Simulation summary

According to r2SCAN+rVV10, Bi2TeS2 in R3m has a bulk modulus K of 34 GPa.
According to the study of adsorption in HSE06+D4 (starting from r2SCAN's structures), the (001) surface of BaRu2B2 in #139 has a H* adsorption energy ΔE_ads (hybrid DFT, HSE06+D4) of -0.14 eV.
According to the study of doping limits (r2SCAN+rVV10, against HSE06's band edges), stannite Ag2CdGeSe4 in #121 has an n-type doping limit (E_CBM − E_F) of 0.14 eV and a VBM-referenced Fermi energy at the hole-doping limit of 0.18 eV.
According to r²SCAN, the (100) surface of Fe2HfAl in #225 has a surface energy of 1.95 J/m2.
According to the study of a defect (r2SCAN, against HSE06's band edges), C on N's site in wurtzite GaN in P63mc has a formation energy of the defect with the Fermi level at mid-gap, under growth conditions that favour it of 1.97 eV.
At the r²SCAN level, the (01-12) surface of Nb3Mo3Al2 in #155 shows a work function Φ of 4.39 eV.
According to r²SCAN, ordered AgGaSe0.5S1.5 in #5 has a high-frequency dielectric constant ε_∞ (r2SCAN) of 6.58.
At the r²SCAN level, Bi2CoFeO6 in #146 shows a maximum local magnetic moment of 3.74 Bohr magnetons, a net magnetization of 0.00 T and an energy by which FM order is favored over the best competing order of -18 meV per magnetic atom.
At the r2SCAN+rVV10 level, SiBr2F2 in #15 shows a shear elastic modulus of 5 GPa and an E of 12 GPa.
According to HSE, MgZn2O3 in #36 has a formation energy per atom of -1.94 eV per atom.
At the r²SCAN level, the (001) surface of GdPd3As2 in #12 shows a surface energy of 0.97 J/m2.
According to HSE, Tl2HgSiSe4 in I-42m has a calculated minimum vertical gap between the valence and conduction bands of 1.33 eV.